Task: estimate the r2SCAN shifted to the HSE06 gap result for Bi<sub>2</sub>O<sub>7</sub>Se (No. 1).
Answer: index of refraction at 589 nm for light polarized almost perpendicular to the ac-plane 2.51, n(589 nm) at 8° from the a axis 2.55 and 589 nm index of refraction with vibration direction nearly normal to (001) 3.16

Task: estimate the r2SCAN+U result for MnPO<sub>4</sub>F (No. 2).
Answer: average volume per atom 11.2 Å³ per atom

Task: estimate the r2SCAN meta-GGA result for CaMnGe3 (P63/mmc).
Answer: ε<sub>2</sub>^inter(0.5 eV) 13, ε<sub>2</sub>^inter(0.75 eV) 16, ε<sub>2</sub>^inter(1 eV) 24, ε<sub>2</sub>^inter(1.25 eV) 33, ε<sub>2</sub>^inter(1.5 eV) 31 and ε<sub>2</sub>^inter(2 eV) 26

Q: What does r2SCAN meta-GGA give for Au<sub>3</sub>RhMg<sub>2</sub> (No. 6)?
A: The ⟨ε<sub>2</sub>^inter⟩ (800–2500 nm) is 32.

Task: estimate the r2SCAN meta-GGA result for ZnSnP2O7 (P-1).
Answer: electron density-of-states effective mass 3.3 m0, conduction-band effective DOS at room temperature 1.5e+20 cm⁻³, CB1–CB2 separation 0.37 eV, effective hole mass 2.0 m0, hole density-of-states effective mass 3.3 m0 and effective DOS N<sub>v</sub> (T = 300 K) 1.5e+20 cm⁻³

Task: estimate the r2SCAN meta-GGA result for CuPd<sub>3</sub>Y<sub>3</sub> (No. 44).
Answer: single-crystal elastic constant C11 113 GPa, single-crystal elastic constant C12 78.7 GPa, single-crystal elastic constant C13 60.9 GPa, single-crystal elastic constant C22 133 GPa, single-crystal elastic constant C23 87.9 GPa and single-crystal elastic constant C33 134 GPa

Q: What does r2SCAN shifted to the HSE06 gap give for TiNpScO<sub>6</sub> (No. 102)?
A: The E<sub>onset</sub> (direct absorption, α = 1/μm) is 3.14 eV, the computed absorption onset relative to the band gap is 0.11 eV, the E<sub>onset</sub> (direct absorption, α = 10/μm) is 3.61 eV, the optical absorption coefficient for vertical transitions at a wavelength of 589 nm is 0.00 per μm and the ideal solar conversion efficiency of a 0.5 micron thick PV cell without phonon-assisted absorption is 3.1 %.

Task: estimate the r2SCAN+rVV10 result for Ag2SnBi (Pbcm).
Answer: computed E<sub>g</sub> (with SOC) 0.00 eV